Compound	Space group	Functional	K_0 [GPa]
As2 Ba1 K1 Zn2	P63/mmc	r2SCAN	39